First-principles data

Q: What does r2SCAN meta-GGA give for an Au_Sn× center (next to 4 Au and 8 Pd) in Pd₇Au₆Sn₃ [P4/mmm] (32-atom cell, μi = μi(pure element))?
A: The formation enthalpy is 0.61 eV.

Task: estimate the r2SCAN meta-GGA result for an Ag_Sr center in Ba₂SrTeO₆ [R-3] (1 out of 4).
Answer: lattice constant a 6.082 Å, c lattice constant 14.66 Å, doped-site bond distance d_avg, averaged over the 6 nearest neighbours 2.352 Å and volumetric strain based on volume per atom -1.589 %

Task: estimate the BEEF-vdW result for a Se_Te center in Y₄As₃Te [P6₃/mmc] (1 out of 6) (remark: doubtful: it includes the strain energy of another functional's geometry).
Answer: substitution energy E_sub -0.64 eV

Q: What does HSE06 hybrid DFT give for Fe₂Si₃Ge₅As₃P₅ [P1]?
A: The absorption edge at α = 10 μm⁻¹ is 2.489 eV, the 589 nm reflectivity is 40.33 %, the refractive index at a wavelength of 589 nm is 4.478, the imaginary refractive index (589 nm) is 0.093, the refractive index at a wavelength of 193 nm is 2.001 and the imaginary refractive index (193 nm) is 3.333.

Task: estimate the HSE06 hybrid DFT result for a C_Ge center (site 6 of 8) in SnSi₃Ge₄ [Pm] (1 out of 16) (remark: doubtful: the k-points may have missed a band edge, or a crossing of bands).
Answer: computed energy gap between occupied and unoccupied states 0.120 eV

Task: estimate the HSE06 hybrid DFT result for CaNb₁₁Au₄ [Cc] (two solute atoms far from each other).
Answer: D(E) averaged from about 0.4 eV below to about 0.4 eV above EF 0.785 states/eV per atom

Q: What does optB88-vdW give for the (100) face of Sr₂TeH₂ [I4/mmm] (film thickness 12.3 Å) (remark: doubtful: it includes the strain energy of another functional's geometry)?
A: The specific surface energy is 1.04 J/m².

Task: estimate the DFT (PBEsol) result for a Ba_Sr center in SrCu₄Sn₂ [I4/mcm] (1 out of 4).
Answer: lattice constant a 8.114 Å, c lattice constant 7.756 Å, doped-site bond distance d_avg, averaged over the 18 nearest neighbours 3.489 Å and volumetric strain based on volume per atom 1.019 %

Q: What does DFT (PBEsol) give for the (111) face of Mn₃Ir [Pm-3m] (film thickness 4.1 Å)?
A: The E_vac − EF is 5.17 eV.

Task: estimate the DFT (PBEsol) result for an isolated sheet of CoPtSe₄ [P2/m] (1 ML).
Answer: D(E) averaged from about 0.2 eV below to about 0.2 eV above EF 0.816 states/eV per atom

Task: estimate the r2SCAN meta-GGA result for a neutral Ti-on-W antisite in Zr3TiWSi3 [P-6c2] (32-atom cell).
Answer: average nearest-neighbor outward relaxation at the defect site 0.003 Å and greatest distance moved by any host atom 0.019 Å

Task: estimate the r2SCAN meta-GGA result for the (110) face of Hf₂FeCu [P4/mmm] (film thickness 6.6 Å).
Answer: computed Eg 0.00 eV

Task: estimate the r2SCAN+rVV10 result for La₃Ni₇Cu₂ [C2/m].
Answer: enthalpy of formation -0.25 eV per atom

Q: What does HSE06+D3(BJ) give for a S_Mo× center (site 1 of 2) in VMo₂NbS₈ [Cm] (24-atom cell, μi = μi(pure element)) (remark: doubtful: it includes the strain energy of another functional's geometry)?
A: The formation enthalpy is 4.68 eV.

Task: estimate the HSEsol result for the (110) face of ZnGa₄Al₅ [P2/m] (film thickness 8.1 Å) (remark: doubtful).
Answer: D(E) averaged from about 0.2 eV below to about 0.2 eV above EF 0.341 states/eV per atom

Task: estimate the r2SCAN meta-GGA result for a Ga_In center (next to 6 Au and 4 Cu) in Au₃CuIn₂ [P4mm] (1 out of 8).
Answer: D(E) averaged from about 0.4 eV below to about 0.4 eV above EF 0.316 states/eV per atom

Q: What does DFT-LDA give for a W_Ta× center in TaNb₃W₂C₃ [P3m1] (36-atom cell, μi = μi(pure element)) (remark: doubtful: it includes the strain energy of another functional's geometry)?
A: The formation enthalpy is 0.97 eV.

Q: What does PBEsol+U give for CuAgAl2O4 [P2/m] (remark: doubtful: it includes the strain energy of another functional's geometry)?
A: The ΔH_mix relative to CuAlO₂ (R-3m) and AgAlO₂ (R-3m) is 15.84 meV per atom.

Q: What does r2SCAN meta-GGA give for a Co_Ru center (next to 2 Mo, 5 Ru, 2 Ta and 4 W) in Ta₂W₂MoRu₅ [P2/m] (1 out of 15)?
A: The lattice constant a is 6.872 Å, the b-axis lattice constant is 2.949 Å, the c lattice constant is 7.511 Å, the doped-site bond distance d_avg, averaged over the 13 nearest neighbours is 2.825 Å and the volumetric strain based on volume per atom is -0.794 %.

Task: estimate the HSE06 hybrid DFT result for the (10-10) face of ZrRhAs [P-62m] (film thickness 11.5 Å) (remark: doubtful: it includes the strain energy of another functional's geometry).
Answer: specific surface energy 2.12 J/m²

Q: What does DFT-LDA give for the (001) face of SnO₂ [Fd-3m] (film thickness 6.7 Å)?
A: The E_vac − E_CBM is 5.56 eV.
In experiments on SnO2 (P42/mnm), the electron affinity is 4.45 eV.

Task: estimate the HSE06 hybrid DFT result for a Si_Mo× center in MoSi [P4/nmm] (molybdenum-rich, 32 atoms/cell) (remark: doubtful: it includes the strain energy of another functional's geometry).
Answer: formation enthalpy 3.28 eV

Q: What does HSE12s give for the (001) face of CdHgTe₂ [Pnma] (film thickness 18.0 Å)?
A: The E_vac − E_CBM is 3.82 eV.

Task: estimate the r2SCAN meta-GGA result for a Ni_Fe center in La₂FeIn₈ [P4/mmm] (1 out of 4) (remark: not the ground state).
Answer: D(E) averaged from about 0.4 eV below to about 0.4 eV above EF 0.469 states/eV per atom, spin polarisation near the Fermi level -8.19 % and largest atomic spin magnetic moment 2.724 μB